Computed values

α-cristobalite SiO2(101) with a single-silanol density of 4.9 nm⁻², band of the Ge-O stretch of OH bonded to Ge (mixed with the torsion of OH bonded to Ge; one mode per cell) at the reacting site after the step Ge-O-H* + HfCl4 → Ge-O-HfCl3* + HCl (earlier: GeCl4 binds at O-H and loses Cl as HCl, then H2O replaces the grafted group's Cl with OH, releasing HCl (three times)), supercell cross-section 1.6 nm² by r2SCAN+rVV10 (remark: the product may have lower forms; less sure, as it couples to atoms that were held) -> share of the named motion in the band 41 %